compound; space group; case; functional; remark; result
bare W(110); -; O atom (bonded to C, and to W of the surface) of intact adsorbed RuCpEt(CO)2, coverage 0.88 per nm²; r²SCAN ΔSCF on r²SCAN+rVV10 geometries; its lab check passed, but had no case like this; core-level O 1s binding energy (from the Fermi level, calibrated to one measured line) 530.87 eV
MeOH adsorbed on AlN(0001), with three F for every four top Al atoms; -; coverage 1.00 per nm², intact; ωB97M-V//r²SCAN+rVV10; "not checked against measurements; the slab has an unscreened polarization field; a bond of the surface opens"; adsorption energy (negative if bound) -2.39 eV
polar orthorhombic HfO2; Pca21; Al–Si complex (Al_Hf–Si_Hf), charge -1, C1 symmetry, local vibrational mode: the highest of 3, mainly a stretch of O-Si; r²SCAN; -; "share of the mode's kinetic energy (on an O 1.64 Å from the defect's Si) 0.43; share of the mode's kinetic energy (on the defect's Si) 0.35; share of the mode's kinetic energy (on an O 1.66 Å from the defect's Si) 0.13"
otherwise H-covered Ge(001)-2×1; -; "reaction GeH2* → Ge* + H2(g) (elimination from an adsorbed fragment; the group's H leaves with one of its own H atoms) bridging the two atoms of one dimer (Ge and Ge), 2.56 nm² cell"; transition-state theory on RPBE//r²SCAN+rVV10; "not checked against measurements; the surface rearranged as it relaxed"; "log10 of the rate constant of crossing the barrier in s⁻¹ (300 °C) 5.1; log10 of the rate constant of crossing the barrier in s⁻¹ (400 °C) 6.3; log10 of the rate constant of crossing the barrier in s⁻¹ (500 °C) 7.2"
rutile TiO2; P42/mnm; Pt-on-Ti substitution, net spin 0 μB at charge 0 and 1 μB at charge -1; r²SCAN; "depends on the cell's size; from an extrapolated curve; such barriers missed their lab check, and real ones can be far lower"; "classical capture barrier from the configuration-coordinate curves (electron capture at charge 0) 0.02 eV; Marcus capture barrier (electron capture at charge 0) 0.03 eV"
an As vacancy near the interface of Al2O3 on As-terminated In0.5Ga0.5As(001); -; 3.8 Å into the In0.5Ga0.5As from interface 1, the upper As-terminated (001) face of In0.5Ga0.5As against Al2O3, at a site bonded to 2 Ga + 2 In; HISS; "one site in one model; includes a wider rearrangement of the stack; the same calculation in HSE06 missed its lab check"; "effective correlation energy U (charge +2) -0.75 eV; effective correlation energy U (charge +1) 1.31 eV"
amorphous HfSiO4; -; reaction Si-O + NH3 → Si-NH2 + H-O of one molecule with one Si-O bond, at one 1.62 Å bond picked as typical, with the attacked Si bonded to 4 O, and the leaving O to 2 Si at an angle of 138° to the bond; PBE0-D3(BJ) on r²SCAN+rVV10 geometries; "the same calculation in r2SCAN+rVV10 missed its lab check on reaction energies; a learned potential made the glass; other bonds change too; the search is unsure in glasses with a metal"; reaction energy (from the free gas and the empty glass, negative if favourable) 0.62 eV
bixbyite In2O3; Ia-3; Zr on In's site next to a vacancy of In, charge -1, spin 1/2, on the In site with 6 O at a mean 2.18 Å and the In site with 6 O at a mean 2.19 Å, about C1 symmetry, nucleus: In with 6 O at 2.10 to 2.27 Å, 2.22 Å from the atom with the most spin; DD-PBE0 on HSE06 geometries; this charge is never the stable one; net spin on the atom (in its Voronoi cell) -0.006 electrons
zincblende InP; F-43m; vacancy–H complex (Vac_P–H_i), charge +1, spin 1/2, about Cs symmetry, nucleus: In with 4 P at 2.56 to 2.57 Å, 4.26 Å from the atom with the most spin; r²SCAN on HSE06 geometries; "this charge is never the stable one; the isotropic part lacks core polarization; in a test radical the isotropic part was over 25% off the all-electron value"; "isotropic ¹¹⁵In hyperfine coupling a 120 MHz; axial ¹¹⁵In hyperfine coupling b (A∥ = a + 2b) 6.19 MHz"
SiH2I2(ads) → SiH2I(ads) + I(ads) on TiSi2(111) (C54 phase, Si termination, Cl precoverage 10.3 nm⁻²); -; 1.36 nm² cell; rev-vdW-DF2; "this method missed its lab check on clean surfaces' barriers; the surface itself rearranges; the layer rearranges into a higher form than its reference, and a lower one may exist; an adsorbed state may be short-lived; the layer rearranges into a lower form than its reference; the layer has a lower arrangement that the search missed; the barrier may be too high, as the path starts above the reactants' lowest state; counts from the reactant's rearranged layer; the top may be too high, as its layer is in a higher form than the reactant's; may include a further rebuilding of the surface; no saddle was found on the path"; energy of the proposed path's top above the separately adsorbed products 2.26 eV
gaseous GeH2Br2; -; name: dibromogermane; binary-encounter-Bethe (BEB) theory on Hartree-Fock orbitals with an ωB97M-V threshold; this method missed its lab check; peak total electron-impact ionization cross section 11.8 Å²
acid hydrolysis of the Si–H bond in Si(OH)3-H by aqueous H3O⁺; -; 3 further explicit waters, etchant at 1 mol/L, associative path; ωB97M-V/C-PCM//B3LYP-D4; "this method missed its lab check; the change with temperature is unreliable; probably too high, as the hydronium must stay beside the bond"; "log10 of the Eyring rate per bond in s⁻¹ (80 °C, 1 mol/L of etchant) -7.0; log10 of the Eyring rate per bond in s⁻¹ (160 °C, 1 mol/L of etchant) -5.1"